Computed values

| crystal | symmetry | case | method | remark | result |
|---|---|---|---|---|---|
| Al2YGe2 | No. 164 | relaxed using the r2SCAN functional | r²SCAN+SOC + Boltzmann transport with a constant mean free path | the same calculation in r2SCAN missed its lab check; so anisotropic that a polycrystal's value can lie far from the mean | ordinary weak-field Hall coefficient at 295 K (negative if electron-like) (field along a) -7.38 ×10⁻¹⁰ m³/C; ordinary weak-field Hall coefficient at 295 K (negative if electron-like) (field along c) -1.33 ×10⁻¹⁰ m³/C; ordinary weak-field Hall coefficient at 295 K (negative if electron-like) (averaged over directions) -5.37 ×10⁻¹⁰ m³/C |
| Pd2LaSb2 | No. 129 | relaxed using the r2SCAN functional | LAK + Boltzmann transport with a constant relaxation time | the same calculation in r2SCAN missed its lab check on Hall coefficients for a constant mean free path | ordinary weak-field Hall coefficient at 295 K (negative if electron-like) (field along a) 5.96 ×10⁻¹⁰ m³/C; ordinary weak-field Hall coefficient at 295 K (negative if electron-like) (field along c) -1.59 ×10⁻¹⁰ m³/C; ordinary weak-field Hall coefficient at 295 K (negative if electron-like) (averaged over directions) 3.44 ×10⁻¹⁰ m³/C |
| Pd5AgP | P4/mmm | r2SCAN structure | LAK + Boltzmann transport with a constant mean free path | the same calculation in r2SCAN missed its lab check | ordinary weak-field Hall coefficient at 295 K (negative if electron-like) (field along a) -2.44 ×10⁻¹⁰ m³/C; ordinary weak-field Hall coefficient at 295 K (negative if electron-like) (field along c) -0.144 ×10⁻¹⁰ m³/C; ordinary weak-field Hall coefficient at 295 K (negative if electron-like) (averaged over directions) -1.68 ×10⁻¹⁰ m³/C |
| Au2Ba | No. 191 | relaxed using the r2SCAN functional | r²SCAN+SOC + Boltzmann transport with a constant relaxation time | the same calculation in r2SCAN missed its lab check on Hall coefficients for a constant mean free path | ordinary weak-field Hall coefficient at 295 K (negative if electron-like) (field along a) -5.21 ×10⁻¹⁰ m³/C; ordinary weak-field Hall coefficient at 295 K (negative if electron-like) (field along c) -1.64 ×10⁻¹⁰ m³/C; ordinary weak-field Hall coefficient at 295 K (negative if electron-like) (averaged over directions) -4.02 ×10⁻¹⁰ m³/C |
| YHg3 | P63/mmc | r2SCAN structure | HSE06 + Boltzmann transport with a constant relaxation time | the same calculation in r2SCAN missed its lab check on Hall coefficients for a constant mean free path; the mean Hall coefficient's sign depends on the scattering that is assumed | ordinary weak-field Hall coefficient at 295 K (negative if electron-like) (field along a) -1.42 ×10⁻¹⁰ m³/C; ordinary weak-field Hall coefficient at 295 K (negative if electron-like) (field along c) -0.135 ×10⁻¹⁰ m³/C; ordinary weak-field Hall coefficient at 295 K (negative if electron-like) (averaged over directions) -0.989 ×10⁻¹⁰ m³/C |
| PtPb4 | P4/nbm | r2SCAN structure | HSE06 + Boltzmann transport with a constant mean free path | the same calculation in r2SCAN missed its lab check; the mean Hall coefficient's sign depends on the scattering that is assumed | ordinary weak-field Hall coefficient at 295 K (negative if electron-like) (field along a) -2.50 ×10⁻¹⁰ m³/C; ordinary weak-field Hall coefficient at 295 K (negative if electron-like) (field along c) -4.67 ×10⁻¹⁰ m³/C; ordinary weak-field Hall coefficient at 295 K (negative if electron-like) (averaged over directions) -3.22 ×10⁻¹⁰ m³/C |
| Mg2Tl | P-62m | r2SCAN structure | r²SCAN + Boltzmann transport with a constant mean free path | this method missed its lab check; a component's sign depends on the scattering that is assumed | ordinary weak-field Hall coefficient at 295 K (negative if electron-like) (field along a) 2.04 ×10⁻¹⁰ m³/C; ordinary weak-field Hall coefficient at 295 K (negative if electron-like) (field along c) -0.512 ×10⁻¹⁰ m³/C; ordinary weak-field Hall coefficient at 295 K (negative if electron-like) (averaged over directions) 1.19 ×10⁻¹⁰ m³/C |
| Mg2Ir5SiB2 | P4/mbm | r2SCAN structure | HSE06 + Boltzmann transport with a constant mean free path | the same calculation in r2SCAN missed its lab check; the mean Hall coefficient's sign depends on the scattering that is assumed; so anisotropic that a polycrystal's value can lie far from the mean | ordinary weak-field Hall coefficient at 295 K (negative if electron-like) (field along a) 4.15 ×10⁻¹⁰ m³/C; ordinary weak-field Hall coefficient at 295 K (negative if electron-like) (field along c) -7.97 ×10⁻¹⁰ m³/C; ordinary weak-field Hall coefficient at 295 K (negative if electron-like) (averaged over directions) 0.109 ×10⁻¹⁰ m³/C |
| ZrSb | No. 198 | relaxed using the r2SCAN functional | r²SCAN + Boltzmann transport with a constant relaxation time | this method missed its lab check on Hall coefficients for a constant mean free path; the mean Hall coefficient's sign depends on the scattering that is assumed | ordinary weak-field Hall coefficient at 295 K (negative if electron-like) -0.478 ×10⁻¹⁰ m³/C |
| TaInSe2 | No. 187 | relaxed using the r2SCAN functional | HSE06 + Boltzmann transport with a constant relaxation time | the same calculation in r2SCAN missed its lab check on Hall coefficients for a constant mean free path; the lattice has imaginary phonons at 295 K in one or more functionals; a component's sign depends on the scattering that is assumed | ordinary weak-field Hall coefficient at 295 K (negative if electron-like) (field along a) 3.63 ×10⁻¹⁰ m³/C; ordinary weak-field Hall coefficient at 295 K (negative if electron-like) (field along c) -3.99 ×10⁻¹⁰ m³/C; ordinary weak-field Hall coefficient at 295 K (negative if electron-like) (averaged over directions) 1.09 ×10⁻¹⁰ m³/C |
| Rb5Cd2Tl11 | Amm2 | r2SCAN structure, axes a < c < b | PBEsol + Boltzmann transport with a constant mean free path | the same calculation in r2SCAN missed its lab check; may not be converged; so anisotropic that a polycrystal's value can lie far from the mean | ordinary weak-field Hall coefficient at 295 K (negative if electron-like) (field along a) 0.700 ×10⁻¹⁰ m³/C; ordinary weak-field Hall coefficient at 295 K (negative if electron-like) (field along b) 20.4 ×10⁻¹⁰ m³/C; ordinary weak-field Hall coefficient at 295 K (negative if electron-like) (field along c) 38.3 ×10⁻¹⁰ m³/C; ordinary weak-field Hall coefficient at 295 K (negative if electron-like) (averaged over directions) 19.8 ×10⁻¹⁰ m³/C |
| Hg2Cs | No. 74 | structure optimized with r2SCAN, axes chosen so that c > b > a | r²SCAN+SOC + Boltzmann transport with a constant relaxation time | the same calculation in r2SCAN missed its lab check on Hall coefficients for a constant mean free path; a component's sign depends on the scattering that is assumed | ordinary weak-field Hall coefficient at 295 K (negative if electron-like) (field along a) -8.46 ×10⁻¹⁰ m³/C; ordinary weak-field Hall coefficient at 295 K (negative if electron-like) (field along b) -11.2 ×10⁻¹⁰ m³/C; ordinary weak-field Hall coefficient at 295 K (negative if electron-like) (field along c) -5.70 ×10⁻¹⁰ m³/C; ordinary weak-field Hall coefficient at 295 K (negative if electron-like) (averaged over directions) -8.45 ×10⁻¹⁰ m³/C |
| PtBiSe | No. 198 | relaxed using the r2SCAN functional | r²SCAN + Boltzmann transport with a constant relaxation time | this method missed its lab check on Hall coefficients for a constant mean free path; the mean Hall coefficient's sign depends on the scattering that is assumed | ordinary weak-field Hall coefficient at 295 K (negative if electron-like) -5.17 ×10⁻¹⁰ m³/C |
| C15 W2Zr | - | relaxed using the r2SCAN functional | r²SCAN + Boltzmann transport with a constant relaxation time | this method missed its lab check on Hall coefficients for a constant mean free path; the mean Hall coefficient's sign depends on the scattering that is assumed | ordinary weak-field Hall coefficient at 295 K (negative if electron-like) 0.956 ×10⁻¹⁰ m³/C |
| PtCuAsS2 | No. 36 | after r2SCAN structural relaxation, unit cell with a < c < b | r²SCAN + Boltzmann transport with a constant relaxation time | this method missed its lab check on Hall coefficients for a constant mean free path; its Fermi surface is small, so slight doping could change this greatly; it has a gap, or nearly one, in some functional, so may be no metal | ordinary weak-field Hall coefficient at 295 K (negative if electron-like) (field along a) -491 ×10⁻¹⁰ m³/C; ordinary weak-field Hall coefficient at 295 K (negative if electron-like) (field along b) -202 ×10⁻¹⁰ m³/C; ordinary weak-field Hall coefficient at 295 K (negative if electron-like) (field along c) -115 ×10⁻¹⁰ m³/C; ordinary weak-field Hall coefficient at 295 K (negative if electron-like) (averaged over directions) -269 ×10⁻¹⁰ m³/C |
| Zn17La2 | No. 166 | relaxed using the r2SCAN functional | LAK + Boltzmann transport with a constant mean free path | the same calculation in r2SCAN missed its lab check | ordinary weak-field Hall coefficient at 295 K (negative if electron-like) (field along a) 1.74 ×10⁻¹⁰ m³/C; ordinary weak-field Hall coefficient at 295 K (negative if electron-like) (field along c) 3.81 ×10⁻¹⁰ m³/C; ordinary weak-field Hall coefficient at 295 K (negative if electron-like) (averaged over directions) 2.43 ×10⁻¹⁰ m³/C |
| YCI | No. 12 | structure optimized with r2SCAN, axes chosen so that c > a > b | PBEsol + Boltzmann transport with a constant mean free path | the same calculation in r2SCAN missed its lab check; without dispersion, so weakly bound layers or chains may lie too far apart; so anisotropic that a polycrystal's value can lie far from the mean; numerically unsure, as it hardly conducts in one direction | ordinary weak-field Hall coefficient at 295 K (negative if electron-like) (averaged over directions) 25.8 ×10⁻¹⁰ m³/C |
| hcp elemental ruthenium | - | relaxed using the r2SCAN functional | HSE06 + Boltzmann transport with a constant relaxation time | the same calculation in r2SCAN missed its lab check on Hall coefficients for a constant mean free path | ordinary weak-field Hall coefficient at 295 K (negative if electron-like) (field along a) 0.869 ×10⁻¹⁰ m³/C; ordinary weak-field Hall coefficient at 295 K (negative if electron-like) (field along c) 0.724 ×10⁻¹⁰ m³/C; ordinary weak-field Hall coefficient at 295 K (negative if electron-like) (averaged over directions) 0.820 ×10⁻¹⁰ m³/C |
| Heusler InAu2Y | - | relaxed using the r2SCAN functional | r²SCAN + Boltzmann transport with a constant relaxation time | this method missed its lab check on Hall coefficients for a constant mean free path; the mean Hall coefficient's sign depends on the scattering that is assumed | ordinary weak-field Hall coefficient at 295 K (negative if electron-like) -0.063 ×10⁻¹⁰ m³/C |
| Ni2YB2 | No. 15 | relaxed using the r2SCAN functional, b the shortest axis and a the longest | r²SCAN + Boltzmann transport with a constant mean free path | this method missed its lab check; the bands' parts of the mean Hall coefficient nearly cancel, so unequal scattering could change even its sign; so anisotropic that a polycrystal's value can lie far from the mean | ordinary weak-field Hall coefficient at 295 K (negative if electron-like) (averaged over directions) 0.532 ×10⁻¹⁰ m³/C |
| RuZr5Sb3 | No. 193 | relaxed using the r2SCAN functional | HSE06 + Boltzmann transport with a constant relaxation time | the same calculation in r2SCAN missed its lab check on Hall coefficients for a constant mean free path; the mean Hall coefficient's sign depends on the scattering that is assumed | ordinary weak-field Hall coefficient at 295 K (negative if electron-like) (field along a) 5.62 ×10⁻¹⁰ m³/C; ordinary weak-field Hall coefficient at 295 K (negative if electron-like) (field along c) -13.6 ×10⁻¹⁰ m³/C; ordinary weak-field Hall coefficient at 295 K (negative if electron-like) (averaged over directions) -0.778 ×10⁻¹⁰ m³/C |
| In3Mg | No. 221 | relaxed using the r2SCAN functional | r²SCAN+SOC + Boltzmann transport with a constant relaxation time | the same calculation in r2SCAN missed its lab check on Hall coefficients for a constant mean free path; the mean Hall coefficient's sign depends on the scattering that is assumed | ordinary weak-field Hall coefficient at 295 K (negative if electron-like) -0.224 ×10⁻¹⁰ m³/C |
| Cu2ZnGeTe4 | I-42m | r2SCAN structure | r²SCAN+SOC + Boltzmann transport with a constant mean free path | the same calculation in r2SCAN missed its lab check; without dispersion, so weakly bound layers or chains may lie too far apart; its Fermi surface is small, so slight doping could change this greatly; it has a gap, or nearly one, in some functional, so may be no metal; a component's sign depends on the scattering that is assumed | ordinary weak-field Hall coefficient at 295 K (negative if electron-like) (field along a) -70.4 ×10⁻¹⁰ m³/C; ordinary weak-field Hall coefficient at 295 K (negative if electron-like) (field along c) -136 ×10⁻¹⁰ m³/C; ordinary weak-field Hall coefficient at 295 K (negative if electron-like) (averaged over directions) -92.3 ×10⁻¹⁰ m³/C |
| hexagonal close-packed zinc metal | - | - | PBEsol + Boltzmann transport with electron-phonon scattering | the same calculation in r2SCAN missed its lab check on Hall coefficients for a constant mean free path | ordinary weak-field Hall coefficient at 295 K (negative if electron-like) (field along a) 0.169 ×10⁻¹⁰ m³/C; ordinary weak-field Hall coefficient at 295 K (negative if electron-like) (field along c) 1.19 ×10⁻¹⁰ m³/C; ordinary weak-field Hall coefficient at 295 K (negative if electron-like) (averaged over directions) 0.509 ×10⁻¹⁰ m³/C; phonon-limited Hall mobility at 295 K (from the means over directions) 9.4 cm²/(V s) |